Task: estimate the r²SCAN result for interstitial H near the interface of Al2O3 on As-terminated In0.5Ga0.5As(001) (d = 1.6 Å into In$_{0.5}$Ga$_{0.5}$As from interface #2, lower As-term. In$_{0.5}$Ga$_{0.5}$As(001) face/Al$_{2}$O$_{3}$, CN = 1 (As) for q = +1, CN = 1 (As) for q = -1) (remark: one site in one model; one charge is only metastable; its depth differs with its charge; the same calculation in HSE06 missed its lab check).
Answer: +1/-1 trap level above the In$_{0.5}$Ga$_{0.5}$As valence band edge 0.32 eV and 0/-1 trap level above the In$_{0.5}$Ga$_{0.5}$As valence band edge 0.25 eV